Calculated properties

compound & symmetry & system & theory & remark & result \\
\hline
In$_3$N$_7$Sc$_2$Y$_2$ & #44 & point defect C$_{N}$ (site 1 of 7), 7.14% C & DFT-PBEsol & doubtful: the moment doesn't fit the electron count, so bands are partly filled on this k-mesh & total spin moment per cell 0.624 Bohr magnetons; largest on-site spin moment 0.200 Bohr magnetons \\
CoPd & Pmmn & (100) surface, 5.3 Å film & DFT-PBEsol & - & nearest-neighbor distance averaged over all atoms 2.414 Å; extent of the slab's atomic coordinates along the surface normal 4.021 Å; smallest interatomic separation 2.357 Å \\
Al$_2$GaInO$_6$ & #146 & point defect Zn$_{Ga}$, 1 in 4 & DFT-PBEsol & - & calculated largest spacing between adjacent energy levels near the Fermi level 2.918 eV; calculated HOMO-LUMO gap 0.000 eV \\
MoO$_6$W & #26 & sheet, 1 layer & r2SCAN+rVV10 & - & average electron effective mass 0.50 m0 \\
Ag$_6$InSn & #25 & point defect Hg$_{In}$, 1 in 4 & DFT (LDA) & doubtful: it includes the strain energy of another functional's geometry & ΔE$_{sub}$ -0.16 eV \\
ScGaAl6N8 & F-43m & - & revPBE & doubtful: it includes the strain energy of another functional's geometry & formation energy per atom -1.05 eV per atom \\
BeFeNi$_2$ & #123 & - & SevenNet-0 (machine-learned potential) & without LO-TO splitting & maximum zone-center phonon frequency (no LO-TO splitting) 514 cm^-1 \\
WSiC2 & P3m1 & - & PET-OMat-S (machine-learned potential) & - & volume per atom 11.7 Å³ per atom \\
(11-20) WC-type tantalum carbide surface & - & 6.0 Å film & DFT-PBEsol & - & nearest-neighbor distance averaged over all atoms 2.106 Å; extent of the slab's atomic coordinates along the surface normal 4.321 Å; smallest interatomic separation 2.033 Å \\
TaNbC2 & P4/mmm & (110) surface, 8.9 Å film & vdW-DF-cx & doubtful: it includes the strain energy of another functional's geometry & surface formation energy 2.02 J/m^2 \\
Nb2AlC MAX phase & P63/mmc & Ge substituting for Al, 1 in 8 & DFT-PBE & - & ΔE$_{sub}$ 0.07 eV \\
AlAs$_3$Ga$_2$ & #36 & - & DFT-r2SCAN & - & average electron effective mass 0.17 m0 \\
Zn2SSe & R3m & neutral Zn vacancy (next to 1 S and 3 Se), 28-atom cell, from the pure elements & DFT-r2SCAN & - & formation energy E$_f$ 3.84 eV \\
CaGeSi & #160 & - & DFT-PBE & without LO-TO splitting & maximum zone-center phonon frequency (no LO-TO splitting) 318 cm^-1 \\
(001) Bi$_2$GaIn surface & #115 & 19.0 Å film & DFT (LDA) & - & surface formation energy 0.34 J/m^2 \\
MoSeTe & P-6m2 & neutral Mo vacancy (next to 6 Se), 24-atom cell, from the pure elements & RPBE & doubtful: it includes the strain energy of another functional's geometry & formation energy E$_f$ 4.82 eV \\